Calculated properties

Formula, System, Functional, Remark, "Barrier along the proposed path, relative to the gas-phase reactant [eV]"
the reaction MoO2Cl2* → MoO2Cl* + Cl* on Mo(321) precovered with 7.2 CH3 per nm², 1.11 nm² cell, optB88-vdW//rev-vdW-DF2, "the same calculation in rev-vdW-DF2 missed its lab check on clean surfaces' barriers; the barrier may be too high, as the path starts above the reactants' lowest state; the layer rearranges into a higher form than its reference, and a lower one may exist; the search may have missed a lower arrangement of the layer; no saddle was found on the path", -3.17
Zn(C2H5)Cl* → Zn(C2H5)* + Cl* on Ni(111), -, r2SCAN+rVV10//rev-vdW-DF2, "the same calculation in rev-vdW-DF2 missed its lab check; no saddle, as the path falls straight to the products; a reactant or product has no intact minimum", -1.80
O3* → O2* + O* on Ru(10-15) precovered with 1.2 dmpd nm⁻², "1.69 nm² cell, dmpd: 2,4-dimethylpentadienyl", optB88-vdW//rev-vdW-DF2, the same calculation in rev-vdW-DF2 missed its lab check on clean surfaces' barriers; no saddle was found on the path, -4.26
adsorbed AlI3 → adsorbed AlI2 + adsorbed I on Al/Ni-terminated NiAl(110) bearing 1.2 iPr-amd ligands per nm², "1.64 nm² cell, iPr-amd: N,N'-diisopropylacetamidinate", rev-vdW-DF2, this method missed its lab check on clean surfaces' barriers; no saddle was found on the path; the top lies below the separated reactants or products, -1.90
dissociation of SiFI3* into SiFI2* and I* on the Si-terminated HfSi(210) surface (lattice parameters b < c < a), -, r2SCAN+rVV10//rev-vdW-DF2, "the same calculation in rev-vdW-DF2 missed its lab check; it probably has a faster way to split; no saddle, as the path falls straight to the products", -2.55
SiF2I2* → SiF2I* + I* on the Si/Ti-terminated C54-TiSi2(131) surface (lattice parameters a < b < c), -, r2SCAN+rVV10//rev-vdW-DF2, "the same calculation in rev-vdW-DF2 missed its lab check; it probably has a faster way to split; no saddle, as the path falls straight to the products; a reactant or product has no intact minimum", -2.15
elementary step Ta(CH3)3Cl2* → Ta(CH3)3Cl* + Cl* on the Cl-precovered (7.9 per nm²) Si-terminated TaSi2(10-12) surface, lateral cell area: 1.53 nm², r2SCAN+rVV10//rev-vdW-DF2, "the same calculation in rev-vdW-DF2 missed its lab check on clean surfaces' barriers; the layer has a lower arrangement that the search missed; the surface itself rearranges; counts from the reactant's rearranged layer; the top may be too high, as its layer is in a higher form than the reactant's; may include a further rebuilding of the surface; no saddle was found on the path", 0.83
Al(iPr-amd)(C2H5)2* → Al(C2H5)2* + iPr-amd* on Al-terminated Ni2Al3(10-11), "iPr-amd: N,N'-diisopropylacetamidinate", RPBE//rev-vdW-DF2, no saddle was found on the path, 1.12